* gallium phosphide GaP [F-43m, #216], S_P at the Ga-core Lomer edge dislocation, Burgers vector 1/2⟨110⟩, line along ⟨110⟩, glide plane (001), core structure: 5/7 ring, one defect per 15.4 Å of line: HSE06 on r2SCAN geometries (remark: the same calculation in r2SCAN missed its lab check in Si; includes the potential of a charged line, which depends on the cell; the crystal between the cell's cores is strongly sheared) defect–dislocation binding energy for q = +1, positive for attraction 1.00 eV
* CSi [P6_3mc, #186], Ni interstitial at a threading edge dislocation, 4H polytype, b = 1/3⟨11-20⟩, line direction [0001], slip plane (1-100), lowest-energy core found, defect spacing 10.1 Å along the line: DFT (r2SCAN) (remark: this method missed its lab check in Si; the clean core has a lower form, which was corrected for; may not be converged with the cell's size; a better reconstructed core would probably bind less) defect–dislocation binding energy at EF = EV + 0.69 eV, positive for attraction 6.63 eV, defect–dislocation binding energy at EF = EV + 1.38 eV, positive for attraction 6.71 eV